Calculated properties

Q: What does r²SCAN+rVV10 with HSE06 band edges give for LaCrO3(100) [Pnma] on top of GaAs(110) [F-43m]?
A: The ΔEv (LaCrO3 relative to GaAs) is -2.62 eV and the ΔEc (LaCrO3 relative to GaAs) is 0.484 eV.

Q: What does r²SCAN+rVV10 with HSE06 band edges give for I-42d CuAlS2(110) on P-4m2 Si3Ge(112) [diamond structure (110)]?
A: The ΔEv (CuAlS2 relative to Si3Ge) is -1.47 eV and the ΔEc (CuAlS2 relative to Si3Ge) is 0.839 eV.

Q: What does r²SCAN+rVV10 with HSE06 band edges give for BeSe(110) [F-43m] on top of ZrO2(100) [P42/nmc]?
A: The ΔEv (BeSe relative to ZrO2) is 3.14 eV and the ΔEc (BeSe relative to ZrO2) is 0.784 eV.

Task: estimate the r²SCAN+rVV10 with HSE06 band edges result for SnS2(0001) [P-3m1] on top of HfS2(0001) [P-3m1].
Answer: ΔEv (SnS2 relative to HfS2) -0.468 eV and ΔEc (SnS2 relative to HfS2) -0.0306 eV

Q: What does r²SCAN+rVV10 with HSE06 band edges give for SrTiO3(110) [Pm-3m] on top of Cu3NbSe4(110) [P-43m], coincidence cell 2?
A: The ΔEv (SrTiO3 relative to Cu3NbSe4) is -1.99 eV and the ΔEc (SrTiO3 relative to Cu3NbSe4) is -0.805 eV.

Task: estimate the r²SCAN+rVV10 with HSE06 band edges result for GaF3(01-12) [R-3c] on top of InTaO4(010) [P2/c].
Answer: ΔEv (GaF3 relative to InTaO4) -2.62 eV and ΔEc (GaF3 relative to InTaO4) -0.216 eV

Q: What does r²SCAN+rVV10 with HSE06 band edges give for KH(100) [Fm-3m] on top of Ba2NF(10-14) [R-3m]?
A: The ΔEv (KH relative to Ba2NF) is -1.89 eV and the ΔEc (KH relative to Ba2NF) is 0.774 eV.

Task: estimate the r²SCAN+rVV10 with HSE06 band edges result for LiOH(001) [P4/nmm] on top of ScAlN2(010) [Pmc21] [wurtzite (10-10)].
Answer: ΔEv (LiOH relative to ScAlN2) -1.80 eV and ΔEc (LiOH relative to ScAlN2) 0.176 eV

Task: estimate the r²SCAN+rVV10 with HSE06 band edges result for NdOCl(001) [P4/nmm] on top of PdS2(001) [Pbca] (remark: 4f levels left out).
Answer: ΔEv (NdOCl relative to PdS2) -2.45 eV and ΔEc (NdOCl relative to PdS2) 2.59 eV

Task: estimate the r²SCAN+rVV10 with HSE06 band edges result for BaF2(110) [Fm-3m] on top of KCl(110) [Fm-3m], coincidence cell 2.
Answer: ΔEv (BaF2 relative to KCl) -2.03 eV and ΔEc (BaF2 relative to KCl) 0.216 eV

Task: estimate the r²SCAN+rVV10 with HSE06 band edges result for CdTe(111)A [F-43m] on top of TeO2(100) [P41212], coincidence cell 3.
Answer: ΔEv (CdTe relative to TeO2) 1.79 eV and ΔEc (CdTe relative to TeO2) -1.04 eV

Task: estimate the r²SCAN+rVV10 with HSE06 band edges result for ZnS(110) [F-43m] on top of Rb2PtS2(001) [Immm].
Answer: ΔEv (ZnS relative to Rb2PtS2) -3.14 eV and ΔEc (ZnS relative to Rb2PtS2) -2.15 eV

Q: What does r²SCAN+rVV10 with HSE06 band edges give for CdCl2(0001) [R-3m] on top of Si(111) [Fd-3m], coincidence cell 2?
A: The ΔEv (CdCl2 relative to Si) is -3.73 eV and the ΔEc (CdCl2 relative to Si) is 0.0120 eV.

Q: What does r²SCAN+rVV10 with HSE06 band edges give for BaZrO3(110) [Pm-3m] on top of ZrOS(110) [P213]?
A: The ΔEv (BaZrO3 relative to ZrOS) is -1.42 eV and the ΔEc (BaZrO3 relative to ZrOS) is -0.222 eV.

Q: What does r²SCAN+rVV10 with HSE06 band edges give for InN(11-20) [P63mc] on top of Ba2CaWO6(001) [I4/m]?
A: The ΔEv (InN relative to Ba2CaWO6) is 1.47 eV and the ΔEc (InN relative to Ba2CaWO6) is -2.09 eV.

Q: What does r²SCAN+rVV10 with HSE06 band edges give for Fm-3m NaCl(110) on Cc Cu2GeSe3(010)?
A: The ΔEv (NaCl relative to Cu2GeSe3) is -3.65 eV and the ΔEc (NaCl relative to Cu2GeSe3) is 2.56 eV.

Task: estimate the r²SCAN+rVV10 with HSE06 band edges result for GaN(110) [F-43m] on top of BN(0001) [P63/mmc].
Answer: ΔEv (GaN relative to BN) 0.297 eV and ΔEc (GaN relative to BN) -2.22 eV

Q: What does r²SCAN+rVV10 with HSE06 band edges give for TiO2(110) [P42/mnm] on top of Ba2ZrO4(110) [I4/mmm], coincidence cell 2?
A: The ΔEv (TiO2 relative to Ba2ZrO4) is -0.144 eV and the ΔEc (TiO2 relative to Ba2ZrO4) is -1.38 eV.

Q: What does r²SCAN+rVV10 with HSE06 band edges give for GdAlO3(100) [Pnma] on top of YFeO3(100) [Pnma] (remark: 4f levels left out)?
A: The ΔEv (GdAlO3 relative to YFeO3) is -0.777 eV and the ΔEc (GdAlO3 relative to YFeO3) is 2.43 eV.

Task: estimate the r²SCAN+rVV10 with HSE06 band edges result for R-3m Bi2Se3(0001) on P63mc CdS(0001)A.
Answer: ΔEv (Bi2Se3 relative to CdS) -0.193 eV and ΔEc (Bi2Se3 relative to CdS) -2.16 eV

Q: What does r²SCAN+rVV10 with HSE06 band edges give for BaZrO3(100) [Pm-3m] on top of GeTe(100) [Fm-3m]?
A: The ΔEv (BaZrO3 relative to GeTe) is -1.79 eV and the ΔEc (BaZrO3 relative to GeTe) is 2.61 eV.

Q: What does r²SCAN+rVV10 with HSE06 band edges give for TeO3(0001) [R-3c] on top of Al2O3(0001) [R-3c], coincidence cell 2?
A: The ΔEv (TeO3 relative to Al2O3) is -0.205 eV and the ΔEc (TeO3 relative to Al2O3) is -5.25 eV.

Task: estimate the r²SCAN+rVV10 with HSE06 band edges result for CeO2(110) [Fm-3m] on top of BiAlO3(11-20) [R3c].
Answer: ΔEv (CeO2 relative to BiAlO3) 0.331 eV and ΔEc (CeO2 relative to BiAlO3) 0.128 eV

Q: What does r²SCAN+rVV10 with HSE06 band edges give for SiO2(100) [P41212] on top of GeTe(11-20) [R3m]?
A: The ΔEv (SiO2 relative to GeTe) is -4.16 eV and the ΔEc (SiO2 relative to GeTe) is 2.69 eV.